First-principles data

| compound | symmetry | method | D_calc [g/cm³] | average nearest-neighbor distance ⟨dNN⟩ [Å] | cell length a [Å] | unit-cell edge length c [Å] | mean Mn-site bond distance (CN = 6) [Å] |
|---|---|---|---|---|---|---|---|
| MnAuS2 | R-3m, No. 166 | GGA-PBEsol | 7.987 | 2.282 | 3.247 | 21.59 | 2.271 |